DFT results

Q: What does DFT-PBE give for Ca2ZrSnO6 (P4/mmm)?
A: The conduction-band effective mass is 0.32 m0.